Calculated properties

Calculations on the (001) surface of Co2GeSi [P21] (13.5 Å film) with r²SCAN yield a surface energy of 2.0 J/m². With r²SCAN, we obtain for ThSbTe [P4/nmm] a formation energy of -1.2 eV per atom. With PBEsol, we obtain for a neutral Al vacancy (site 2 of 5) in TiNb2Al9 [C2/m] (36-atom cell) a mean outward shift of the defect site's first shell of neighbours of -0.056 Å and a largest shift of a host atom of 0.172 Å. With rSCAN, we obtain for SnGe5Si2 [P3m1] a density of states within about 0.4 eV of the Fermi level of 0.066 states/eV per atom. Calculations on TiNbSiGe [Cm] with PBE yield a shortest distance between two atoms of 2.546 Å. With PBE, we obtain for Mg2Cd2Zn3HgTe8 [Cm] a volume of 33 Å³ per atom. Calculations on Hf3SnSi2Ge2O16 [Pmm2] with PBE yield a volume of 11 Å³ per atom. Calculations on K9Te3H2F [P-3m1] with PBEsol yield a volume of 29 Å³ per atom.